| Formula | System | Method | Remark | Result |
|---|---|---|---|---|
| cleavage by H$_3$PO$_4$ in water of the Si–N bond of a corner SiF-NH unit in the silicon nitride cage cluster Si$_4$(NH)$_6$ with its remaining corners capped by H | 1 M etchant, 3 more waters treated explicitly, associative channel | ωB97M-V/SMD//B3LYP-D4 | this method missed its lab check | ΔG(separated reactants → reactant complex) at 25 °C 2.5 kJ/mol; ΔG of TS1 for Si-O bond formation at 25 °C with respect to the separate reactants 24.9 kJ/mol; free-energy difference at 25 °C (first intermediate, an adduct, minus separated reactants) -19.5 kJ/mol; ΔG of the second intermediate vs. separated reactants (adduct, 25 °C) -25.5 kJ/mol; Gibbs energy ΔG of the post-reactive complex relative to the reactants at infinite separation (25 °C) -126.4 kJ/mol |
| aqueous cleavage of the Sn-O bond of Sn(OH)3-OIn(OH)2(H2O) (a cluster model of an oxide of In, Ga, Zn or Sn, such as IGZO or ITO) by HF with H3O⁺ | 3 additional explicit water molecules, 1 M preassociated etchant, incoming ligand binds to the metal first | ωB97M-V/C-PCM//B3LYP-D4 | this method missed its lab check; includes the metal's uptake of water; the metal may hold too few waters; forms with a further bridge, which can be much lower, were left out | ΔG(separated reactants → reactant complex) at 25 °C -155.4 kJ/mol; ΔG of TS1 for Sn-F bond formation at 25 °C with respect to the separate reactants -129.8 kJ/mol; ΔG of the intermediate vs. separated reactants (bond intact, new ligand other than H2O on the metal, 25 °C) -193.2 kJ/mol; free energy of the second transition state (Sn–O bond breaking) relative to the isolated reactants at 25 °C -146.2 kJ/mol; Gibbs energy ΔG of the post-reactive complex relative to the reactants at infinite separation (25 °C) -151.0 kJ/mol |
| aqueous oxidation of the Si-Si bond of SiF2-Si on an edge of a ten-atom cage cut from silicon and capped with H, as on a (100) face (a cluster model of silicon) by peracetic acid | 3 extra explicit H2O, [etchant] = 1 M, multistep oxidation pathway | ωB97M-V/C-PCM//B3LYP-D4 | this method missed its lab check | ΔG(separated reactants → reactant complex) at 25 °C 32.2 kJ/mol; G$_{rel}$ of the Si–O bond-forming, H-transfer transition state TS1 (25 °C, zero at separated reactants) 43.2 kJ/mol; ΔG(separated reactants → intermediate adduct) at 25 °C 46.4 kJ/mol; ΔG‡ of TS2 for Si–O formation with Si–Si cleavage, O–O cleavage and H transfer at 25 °C, measured from the separated reactants 71.5 kJ/mol; Gibbs energy ΔG of the post-reactive complex relative to the reactants at infinite separation (25 °C) -495.4 kJ/mol |
| F⁻-induced Si–N bond scission in the SiCN model cluster Si(CH$_3$)(NH$_2$)$_2$-NHSiH$_3$ in water | 1 M etchant, 3 more waters treated explicitly, associative channel | ωB97M-V/C-PCM//B3LYP-D4 | this method missed its lab check | ΔG(separated reactants → reactant complex) at 25 °C 33.9 kJ/mol; ΔG of TS1 for Si-F bond formation at 25 °C with respect to the separate reactants 74.5 kJ/mol; free-energy difference at 25 °C (first intermediate, an adduct, minus separated reactants) 56.2 kJ/mol; ΔG of TS2 vs. separated reactants (H transfer, 25 °C) 96.0 kJ/mol; ΔG of the second intermediate vs. separated reactants (adduct, 25 °C) 82.3 kJ/mol; Gibbs energy ΔG of the post-reactive complex relative to the reactants at infinite separation (25 °C) 63.5 kJ/mol |
| aqueous cleavage of the B-O bond of B(OH)2-OPO(OH)2 (a cluster model of borophosphosilicate glass) by water (helped by H3PO4) | 1 M etchant, 3 more waters treated explicitly, associative channel | r2SCAN-D4/SMD//B3LYP-D4 | this method missed its lab check | ΔG(separated reactants → reactant complex) at 25 °C -18.2 kJ/mol; ΔG of TS1 for B-O bond formation at 25 °C with respect to the separate reactants 10.3 kJ/mol; free-energy difference at 25 °C (first intermediate, an adduct, minus separated reactants) -22.8 kJ/mol; ΔG of the second intermediate vs. separated reactants (adduct, 25 °C) -17.3 kJ/mol; ΔG‡ for B-O bond cleavage via TS3 measured from the separated reactants at 25 °C 5.6 kJ/mol; Gibbs energy ΔG of the post-reactive complex relative to the reactants at infinite separation (25 °C) -34.5 kJ/mol |
| aqueous cleavage of the Si-O bond of Si(CH3)(OH)2-OSiH3 (a cluster model of a low-k organosilicate) by HO2⁻ (keeping its O-O bond) | 1 M etchant, 3 more waters treated explicitly, associative channel | ωB97M-V/C-PCM//B3LYP-D4 | this method missed its lab check | ΔG(separated reactants → reactant complex) at 25 °C -15.0 kJ/mol; ΔG of TS1 for Si-O bond formation at 25 °C with respect to the separate reactants 21.7 kJ/mol; ΔG(separated reactants → intermediate adduct) at 25 °C 13.0 kJ/mol; free energy of the second transition state (Si–O bond breaking) relative to the isolated reactants at 25 °C 45.8 kJ/mol; Gibbs energy ΔG of the post-reactive complex relative to the reactants at infinite separation (25 °C) -2.2 kJ/mol |
| the aqueous cleavage of the B-N bond of B(NH2)(OH)-NHB(NH2)2 (a cluster model of boron nitride) by HF2⁻ | 3 further explicit waters, etchant at 1 mol/L, associative path | ωB97M-V/SMD//B3LYP-D4 | this method missed its lab check | ΔG(separated reactants → reactant complex) at 25 °C 23.8 kJ/mol; ΔG of TS1 for B-F bond formation at 25 °C with respect to the separate reactants 52.9 kJ/mol; free-energy difference at 25 °C (first intermediate, an adduct, minus separated reactants) 1.5 kJ/mol; ΔG of TS2 vs. separated reactants (H transfer, 25 °C) 49.6 kJ/mol; ΔG of the second intermediate vs. separated reactants (adduct, 25 °C) 47.7 kJ/mol; G$_{rel}$ of the 3rd intermediate (adduct, T = 25 °C, zero at isolated reactants) 25.7 kJ/mol |
| hydrolytic cleavage of the Si–Br bond in SiH$_3$-Br in liquid water | neat H₂O, associative path, 3 added explicit H₂O | LC-ωPBE-D3(BJ)/SMD//B3LYP-D4 | this method missed its lab check | ΔG(separated reactants → reactant complex) at 25 °C 20.0 kJ/mol; ΔG(separated reactants → intermediate adduct) at 25 °C 8.2 kJ/mol; ΔG‡ of the second TS (Si–Br scission with H transfer, 25 °C) measured from the separated reactants 13.5 kJ/mol; Gibbs energy ΔG of the post-reactive complex relative to the reactants at infinite separation (25 °C) -19.9 kJ/mol |
| breaking of the silicon-hydrogen bond in Si(GeH$_3$)(OH)$_2$-H (a molecular model of SiGe) by the F⁻ ion in water | 1 M etchant, 3 more waters treated explicitly, associative channel | PBE0-D3(BJ)/SMD//B3LYP-D4 | this method missed its lab check | ΔG(separated reactants → reactant complex) at 25 °C 11.1 kJ/mol; ΔG of TS1 for Si-F bond formation at 25 °C with respect to the separate reactants 40.5 kJ/mol; free-energy difference at 25 °C (first intermediate, an adduct, minus separated reactants) 28.3 kJ/mol; free energy of the second transition state (Si–H bond breaking) relative to the isolated reactants at 25 °C 64.2 kJ/mol; Gibbs free energy change at 25 °C from the separated reactants to the second intermediate, with the bond broken and a new group bonded to the central atom 49.6 kJ/mol; Gibbs energy ΔG of transition state 3 (hydrogen transfer step) with respect to infinitely separated reactants at 25 °C 66.9 kJ/mol |
| aqueous reaction of HF with NbO(OH)2-NHNbO(OH)2 (a model cluster for the oxidised surface of niobium nitride) that breaks the Nb–N bond | plus 3 explicit H2O, etchant conc. 1 M, route beginning with attachment of the incoming group to the metal | LC-ωPBE-D3(BJ)/SMD//B3LYP-D4 | this method missed its lab check; includes the metal's uptake of water; the metal may hold too few waters; forms with a further bridge, which can be much lower, were left out | ΔG(separated reactants → reactant complex) at 25 °C -44.1 kJ/mol; ΔG of the intermediate vs. separated reactants (bond intact, new ligand other than H2O on the metal, 25 °C) -100.1 kJ/mol; ΔG‡ of the second TS (Nb–N scission with H transfer, 25 °C) measured from the separated reactants -56.5 kJ/mol; Gibbs energy ΔG of the post-reactive complex relative to the reactants at infinite separation (25 °C) -131.8 kJ/mol |
| the aqueous cleavage of the Si-F bond of Si(OSiH3)3-F (a cluster model of fluorinated SiO2) by OH⁻ | 3 further explicit waters, etchant at 1 mol/L, associative path | ωB97M-V/C-PCM//B3LYP-D4 | this method missed its lab check | ΔG(separated reactants → reactant complex) at 25 °C 36.2 kJ/mol; ΔG(separated reactants → intermediate adduct) at 25 °C -28.7 kJ/mol; free energy of the second transition state (Si–F bond breaking) relative to the isolated reactants at 25 °C -15.6 kJ/mol; Gibbs energy ΔG of the post-reactive complex relative to the reactants at infinite separation (25 °C) -30.4 kJ/mol |
| OH⁻ attack on Si(CH$_3$)$_3$-OSi(CH$_3$)$_3$ in aqueous solution with Si–O bond cleavage | 1 M etchant, 3 more waters treated explicitly, associative channel | LC-ωPBE-D3(BJ)/SMD//B3LYP-D4 | this method missed its lab check | ΔG(separated reactants → reactant complex) at 25 °C 34.5 kJ/mol; ΔG of TS1 for Si-O bond formation at 25 °C with respect to the separate reactants 88.4 kJ/mol; ΔG(separated reactants → intermediate adduct) at 25 °C 84.6 kJ/mol; free energy of the second transition state (Si–O bond breaking) relative to the isolated reactants at 25 °C 93.4 kJ/mol; Gibbs energy ΔG of the post-reactive complex relative to the reactants at infinite separation (25 °C) 26.3 kJ/mol |
| aqueous Si(GeH$_3$)(OH)$_2$-GeH$_3$ + H$_2$F$_3$⁻ reaction (Si–Ge cleavage, SiGe cluster model) | 1 M etchant, 3 more waters treated explicitly, associative channel | ωB97M-V/SMD//B3LYP-D4 | this method missed its lab check | ΔG(separated reactants → reactant complex) at 25 °C 13.5 kJ/mol; G$_{rel}$ of the Si–F bond-forming, H-transfer transition state TS1 (25 °C, zero at separated reactants) 43.7 kJ/mol; free-energy difference at 25 °C (first intermediate, an adduct, minus separated reactants) 19.2 kJ/mol; ΔG(separated reactants → TS2) at 25 °C with 2 H transfers in TS2 37.0 kJ/mol; ΔG of the second intermediate vs. separated reactants (adduct, 25 °C) 31.7 kJ/mol; ΔG‡ for Si-Ge bond cleavage via TS3 measured from the separated reactants at 25 °C 34.0 kJ/mol |
| Ta-O cleavage by aqueous HO$_2$⁻ (O-O bond preserved) in a TaO(OH)$_2$-OTaO(OH)$_2$ cluster representing Ta$_2$O$_5$ | 1 M etchant, 3 more waters treated explicitly, bond from the metal to the incoming group forms first | LC-ωPBE-D3(BJ)/SMD//B3LYP-D4 | this method missed its lab check; includes the metal's uptake of water; the metal may hold too few waters; forms with a further bridge, which can be much lower, were left out | ΔG(separated reactants → reactant complex) at 25 °C -84.6 kJ/mol; relative free energy ΔG of IM1 at 25 °C (bond still intact, new ligand other than water at the metal centre, separated reactants taken as zero) -118.2 kJ/mol; Gibbs free energy of the second intermediate (bond intact, new non-water ligand on the metal) relative to the separated reactants at 25 °C -110.8 kJ/mol; TS3 free energy relative to infinitely separated reactants (Ta–O bond-forming step with 2 H transfers, T = 25 °C) -106.2 kJ/mol; G$_{rel}$ of intermediate 3 (bond intact, new non-H2O ligand on metal, zero at separated reactants, 25 °C) -139.3 kJ/mol; Gibbs energy ΔG of the post-reactive complex relative to the reactants at infinite separation (25 °C) -84.9 kJ/mol |
| the aqueous cleavage of the Si-O bond of SiF2-O in the ring SiF2O(SiH2O) (a cluster model of strained SiO2) by HF | 3 further explicit waters, etchant at 1 mol/L, associative path | ωB97M-V/C-PCM//B3LYP-D4 | this method missed its lab check | ΔG(separated reactants → reactant complex) at 25 °C 35.5 kJ/mol; free-energy difference at 25 °C (first intermediate, an adduct, minus separated reactants) -16.7 kJ/mol; Gibbs energy at 25 °C of the 2nd TS (Si–F bond formation, 2 hydrogen transfers) minus that of the separated reactants 18.2 kJ/mol; ΔG of the second intermediate vs. separated reactants (adduct, 25 °C) -43.2 kJ/mol; G$_{rel}$ of the 3rd intermediate (adduct, T = 25 °C, zero at isolated reactants) -51.9 kJ/mol; ΔG‡ for Si-O bond cleavage via TS3 measured from the separated reactants at 25 °C -42.4 kJ/mol |
| aqueous cleavage of the In-O bond of In(OH)2(H2O)-OZn(OH)(H2O)2 (a cluster model of an oxide of In, Ga, Zn or Sn, such as IGZO or ITO) by H2O2 (keeping its O-O bond) | 1 M etchant, 3 more waters treated explicitly, bond from the metal to the incoming group forms first | LC-ωPBE-D3(BJ)/SMD//B3LYP-D4 | this method missed its lab check; includes the metal's uptake of water; the metal may hold too few waters; forms with a further bridge, which can be much lower, were left out | ΔG(separated reactants → reactant complex) at 25 °C 0.7 kJ/mol; ΔG of TS1 for In-O bond formation at 25 °C with respect to the separate reactants 14.0 kJ/mol; relative free energy ΔG of IM1 at 25 °C (bond still intact, new ligand other than water at the metal centre, separated reactants taken as zero) 6.6 kJ/mol; ΔG of TS2 vs. separated reactants (H transfer, 25 °C) 5.7 kJ/mol; Gibbs free energy of the second intermediate (bond intact, new non-water ligand on the metal) relative to the separated reactants at 25 °C -2.3 kJ/mol; Gibbs energy ΔG of transition state 3 (hydrogen transfer step) with respect to infinitely separated reactants at 25 °C 24.0 kJ/mol |
| the aqueous cleavage of the Ge-Si bond of Ge(SiH3)(OH)2-SiH3 (a cluster model of SiGe) by HF2⁻ | 2 further explicit waters, etchant at 1 mol/L, associative path | ωB97M-V/SMD//B3LYP-D4 | this method missed its lab check | ΔG(separated reactants → reactant complex) at 25 °C 16.8 kJ/mol; Gibbs free energy of the first transition state (Ge-F bond formation and 3 H transfers) relative to the separated reactants at 25 °C 61.5 kJ/mol; ΔG(separated reactants → intermediate adduct) at 25 °C 35.8 kJ/mol; G(TS2) − ΣG(isolated reactants) for Ge–Si bond breaking with 2 H transfers at 25 °C 132.0 kJ/mol; Gibbs energy ΔG of the post-reactive complex relative to the reactants at infinite separation (25 °C) -35.2 kJ/mol |
| aqueous cleavage of the Si-O bond of Si(OH)3-OB(OH)3⁻ (a cluster model of borosilicate glass) by water | neat H₂O, associative path, 3 added explicit H₂O | ωB97M-V/SMD//B3LYP-D4 | this method missed its lab check | ΔG(separated reactants → reactant complex) at 25 °C -3.0 kJ/mol; free-energy difference at 25 °C (first intermediate, an adduct, minus separated reactants) 72.0 kJ/mol; ΔG(separated reactants → TS2) at 25 °C with 2 H transfers in TS2 102.7 kJ/mol; ΔG of the second intermediate vs. separated reactants (adduct, 25 °C) 47.1 kJ/mol; ΔG‡ for Si-O bond cleavage via TS3 measured from the separated reactants at 25 °C 50.0 kJ/mol; Gibbs energy ΔG of the post-reactive complex relative to the reactants at infinite separation (25 °C) 4.6 kJ/mol |
| the aqueous oxidation of the Si-H bond of SiH2(SiH3)-H (a cluster model of silicon) by peracetic acid | 3 further explicit waters, etchant at 1 mol/L, multistep oxidation | PBE0-D3(BJ)/SMD//B3LYP-D4 | this method missed its lab check | ΔG(separated reactants → reactant complex) at 25 °C 23.6 kJ/mol; ΔG of TS1 for Si-O bond formation at 25 °C with respect to the separate reactants 119.0 kJ/mol; ΔG(separated reactants → intermediate adduct) at 25 °C 99.0 kJ/mol; Gibbs free energy change from the separate reactants to transition state 2 (O–H bond formation, Si–H and O–O bond rupture, H transfer) at 25 °C 126.7 kJ/mol; Gibbs energy ΔG of the post-reactive complex relative to the reactants at infinite separation (25 °C) -389.6 kJ/mol |
| the aqueous cleavage of the Ga-As bond of Ga(OH)2(H2O)-AsH2 (a cluster model of GaAs) by H3PO4 | 2 further explicit waters, etchant at 1 mol/L, a path on which the metal first binds the new group | ωB97M-V/C-PCM//B3LYP-D4 | this method missed its lab check; includes the metal's uptake of water; the metal may hold too few waters | ΔG(separated reactants → reactant complex) at 25 °C -20.5 kJ/mol; ΔG of TS1 for Ga-O bond formation at 25 °C with respect to the separate reactants 9.3 kJ/mol; relative free energy ΔG of IM1 at 25 °C (bond still intact, new ligand other than water at the metal centre, separated reactants taken as zero) -38.1 kJ/mol; ΔG(separated reactants → TS2) at 25 °C with 2 H transfers in TS2 51.7 kJ/mol; Gibbs free energy of the second intermediate (bond intact, new non-water ligand on the metal) relative to the separated reactants at 25 °C 5.1 kJ/mol; Gibbs energy ΔG of the post-reactive complex relative to the reactants at infinite separation (25 °C) -7.0 kJ/mol |
| the aqueous cleavage of the Si-N bond of Si(NH2)2(OH)-NHSiH3 (a cluster model of silicon nitride) by OH⁻ | 1 further explicit water, etchant at 1 mol/L, associative path | PBE0-D3(BJ)/SMD//B3LYP-D4 | this method missed its lab check; with so few waters the separated reactants lie too high, so the etchant seems too reactive | ΔG(separated reactants → reactant complex) at 25 °C -11.1 kJ/mol; ΔG of TS1 for Si-O bond formation at 25 °C with respect to the separate reactants 45.6 kJ/mol; ΔG(separated reactants → intermediate adduct) at 25 °C 16.1 kJ/mol; G(TS2) − ΣG(isolated reactants) for Si–N bond breaking with 2 H transfers at 25 °C 40.1 kJ/mol; Gibbs energy ΔG of the post-reactive complex relative to the reactants at infinite separation (25 °C) -31.3 kJ/mol |
| Si nitride Si-N bond cleavage by HF$_2$⁻ (Si(NH$_2$)$_2$(OH)-N(SiH$_3$)$_2$ cluster, aqueous phase) | 1 M etchant, 3 more waters treated explicitly, associative channel | ωB97M-V/SMD//B3LYP-D4 | this method missed its lab check | ΔG(separated reactants → reactant complex) at 25 °C 16.9 kJ/mol; ΔG of TS1 for Si-F bond formation at 25 °C with respect to the separate reactants 36.7 kJ/mol; free-energy difference at 25 °C (first intermediate, an adduct, minus separated reactants) -16.9 kJ/mol; ΔG of the second intermediate vs. separated reactants (adduct, 25 °C) 27.2 kJ/mol; Gibbs energy ΔG of transition state 3 (hydrogen transfer step) with respect to infinitely separated reactants at 25 °C 44.5 kJ/mol; G$_{rel}$ of the 3rd intermediate (adduct, T = 25 °C, zero at isolated reactants) 34.9 kJ/mol |
| Si–C scission (cluster: SiF$_3$-CH$_3$, model for: low-k OSG, etchant: HF, solvent: water) | no further explicit waters, etchant at 1 mol/L, direct path with no adduct | r2SCAN-D4/SMD//B3LYP-D4 | this method missed its lab check | ΔG(separated reactants → reactant complex) at 25 °C 19.7 kJ/mol; Gibbs energy of the transition state relative to the separated reactants (Si-F forms, Si-C breaks and H transfer, 25 °C) 150.3 kJ/mol; Gibbs energy ΔG of the post-reactive complex relative to the reactants at infinite separation (25 °C) -80.8 kJ/mol |
| scission of the B–O bond in the borosilicate glass model cluster B(OH)$_2$-OSi(OH)$_3$ by aqueous H$_2$F$_3$⁻ | 1 M etchant, 3 more waters treated explicitly, associative channel | r2SCAN-D4/SMD//B3LYP-D4 | this method missed its lab check | ΔG(separated reactants → reactant complex) at 25 °C -6.0 kJ/mol; G$_{rel}$ of the B–F bond-forming, H-transfer transition state TS1 (25 °C, zero at separated reactants) 23.7 kJ/mol; free-energy difference at 25 °C (first intermediate, an adduct, minus separated reactants) -4.0 kJ/mol; ΔG of the second intermediate vs. separated reactants (adduct, 25 °C) 12.1 kJ/mol; ΔG‡ for B-O bond cleavage via TS3 measured from the separated reactants at 25 °C 15.9 kJ/mol; Gibbs energy ΔG of the post-reactive complex relative to the reactants at infinite separation (25 °C) -21.8 kJ/mol |
| oxidation of the Ge-Si bond in the SiGe cluster model GeHF$_2$-SiH$_3$ by aqueous peracetic acid | 3 extra explicit H2O, [etchant] = 1 M, multistep oxidation pathway | PBE0-D3(BJ)/SMD//B3LYP-D4 | this method missed its lab check | ΔG(separated reactants → reactant complex) at 25 °C 23.3 kJ/mol; Gibbs free energy of the intermediate (bond intact) relative to the separated reactants at 25 °C 65.5 kJ/mol; Gibbs energy of the second transition state relative to the separated reactants (2 Ge-O bonds form, Ge-Si breaks, O-O breaks and 2 H transfers, 25 °C) 76.3 kJ/mol; Gibbs energy ΔG of the post-reactive complex relative to the reactants at infinite separation (25 °C) -417.9 kJ/mol |
| ethylenediamine-mediated aqueous Si–N bond hydrolysis in the Si(OH)$_3$-NHSiH$_3$ cluster model of SiN_x | 1 M etchant, 3 more waters treated explicitly, associative channel | PBE0-D3(BJ)/SMD//B3LYP-D4 | this method missed its lab check | ΔG(separated reactants → reactant complex) at 25 °C -4.2 kJ/mol; G$_{rel}$ of the Si–O bond-forming, H-transfer transition state TS1 (25 °C, zero at separated reactants) 50.8 kJ/mol; free-energy difference at 25 °C (first intermediate, an adduct, minus separated reactants) 35.1 kJ/mol; ΔG of TS2 vs. separated reactants (H transfer, 25 °C) 58.9 kJ/mol; ΔG of the second intermediate vs. separated reactants (adduct, 25 °C) 26.8 kJ/mol; ΔG‡ for Si-N bond cleavage via TS3 measured from the separated reactants at 25 °C 29.8 kJ/mol |
| Si–O bond-breaking reaction of the SiO$_2$ model cluster Si(OSiH$_3$)$_2$(OH)-OSiH$_3$ with HF and HCl in water | 3 additional explicit water molecules, 1 M preassociated etchant, associative pathway | r2SCAN-D4/SMD//B3LYP-D4 | this method missed its lab check | ΔG(separated reactants → reactant complex) at 25 °C 20.2 kJ/mol; Gibbs free energy of the first transition state (Si-F bond formation and 3 H transfers) relative to the separated reactants at 25 °C 61.6 kJ/mol; free-energy difference at 25 °C (first intermediate, an adduct, minus separated reactants) 34.8 kJ/mol; ΔG of the second intermediate vs. separated reactants (adduct, 25 °C) 43.6 kJ/mol; G$_{rel}$ of the 3rd intermediate (adduct, T = 25 °C, zero at isolated reactants) 43.4 kJ/mol; fourth transition-state free energy with respect to infinitely separated reactants (silicon–oxygen bond cleavage, 25 °C) 45.3 kJ/mol |
| the aqueous cleavage of the Si-O bond of SiF3-OSi(CH3)3 (a cluster model of a silylated oxide or low-k film) by water | 3 further explicit waters, in pure water, associative path | r2SCAN-D4/SMD//B3LYP-D4 | this method missed its lab check | ΔG(separated reactants → reactant complex) at 25 °C 21.7 kJ/mol; Gibbs energy of the first transition state relative to the separated reactants (2 Si-O bonds form, 25 °C) 67.0 kJ/mol; free-energy difference at 25 °C (first intermediate, an adduct, minus separated reactants) 28.3 kJ/mol; ΔG‡ of the second TS (Si–O scission with H transfer, 25 °C) measured from the separated reactants 38.4 kJ/mol; ΔG of the second intermediate vs. separated reactants (adduct, 25 °C) 18.1 kJ/mol; Gibbs energy ΔG of transition state 3 (hydrogen transfer step) with respect to infinitely separated reactants at 25 °C 20.9 kJ/mol |
| Si(NH$_2$)$_3$–NHCH$_3$ + H2O (aqueous Si–N cleavage, SiCN cluster model) | neat H₂O, associative path, 3 added explicit H₂O | ωB97M-V/C-PCM//B3LYP-D4 | this method missed its lab check | ΔG(separated reactants → reactant complex) at 25 °C 18.3 kJ/mol; ΔG of TS1 for Si-O bond formation at 25 °C with respect to the separate reactants 72.7 kJ/mol; ΔG(separated reactants → intermediate adduct) at 25 °C 0.0 kJ/mol; free energy of the second transition state (Si–N bond breaking) relative to the isolated reactants at 25 °C -0.4 kJ/mol; Gibbs energy ΔG of the post-reactive complex relative to the reactants at infinite separation (25 °C) -44.6 kJ/mol |
| the aqueous cleavage of the Ga-As bond of Ga(OH)2(H2O)-AsH2 (a cluster model of GaAs) by acid hydrolysis with H3O⁺ | 1 further explicit water, etchant at 1 mol/L, hydrolysis | r2SCAN-D4/SMD//B3LYP-D4 | this method missed its lab check; includes the metal's uptake of water; the metal may hold too few waters; with so few waters the separated reactants lie too high, so the etchant seems too reactive | ΔG(separated reactants → reactant complex) at 25 °C -23.0 kJ/mol; G$_{rel}$ of the first TS (H transfer) at 25 °C, referenced to the free reactants 38.0 kJ/mol; G$_{INT}$ − ΣG(isolated reactants) at 25 °C for the intact-bond intermediate with nothing new on the metal apart from water -0.8 kJ/mol; Gibbs energy ΔG of the post-reactive complex relative to the reactants at infinite separation (25 °C) 6.5 kJ/mol |
| the aqueous cleavage of the Si-Si bond of SiH-Si across the dimer of a nine-atom cage cut from Si(100) and capped with H (a cluster model of silicon) by water | 3 further explicit waters, in pure water, direct path with no adduct | ωB97M-V/C-PCM//B3LYP-D4 | this method missed its lab check | ΔG(separated reactants → reactant complex) at 25 °C 30.8 kJ/mol; ΔG(TS1) vs. separated reactants (Si-O forms, Si-Si breaks, H transfer, 25 °C) 106.7 kJ/mol; G(intermediate) − G(separated reactants) at 25 °C (bond broken, new group on the center) 101.6 kJ/mol; ΔG(separated reactants → TS2) at 25 °C with 2 H transfers in TS2 104.2 kJ/mol; Gibbs energy ΔG of the post-reactive complex relative to the reactants at infinite separation (25 °C) -32.0 kJ/mol |
| aqueous cleavage of the Si-N bond of Si(OH)3-N(SiH3)2 (a cluster model of silicon nitride) by NH2OH (by its O) | 1 M etchant, 3 more waters treated explicitly, associative channel | ωB97M-V/C-PCM//B3LYP-D4 | this method missed its lab check | ΔG(separated reactants → reactant complex) at 25 °C 12.9 kJ/mol; ΔG of TS1 for Si-O bond formation at 25 °C with respect to the separate reactants 51.0 kJ/mol; free-energy difference at 25 °C (first intermediate, an adduct, minus separated reactants) 47.9 kJ/mol; ΔG of TS2 vs. separated reactants (H transfer, 25 °C) 85.3 kJ/mol; ΔG of the second intermediate vs. separated reactants (adduct, 25 °C) 58.0 kJ/mol; Gibbs energy ΔG of the post-reactive complex relative to the reactants at infinite separation (25 °C) 2.1 kJ/mol |